* amorphous InGaZnO4 cooled from the melt at 270 K/ps, In atom (bonded to 5 O; 3.97 Å from the defect) at interstitial H (charge -1; as H on metal; nearest metals Zn at 1.6 Å, In at 2.1 Å, Ga at 2.3 Å, Ga at 2.9 Å and Ga at 3.0 Å): LAK on r²SCAN geometries (remark: such values missed their lab check, which had only other elements; a learned potential made the glass; usually not the lowest form at this charge) C_Q (e²qQ/h) of ¹¹⁵In 341 MHz